Task: estimate the hybrid DFT (HSE06) result for a (110)-oriented surface of HfMoO4 [C2/m] (outermost layer O, subsurface Hf, from the bulk band edges).
Answer: VBM depth below vacuum 6.66 eV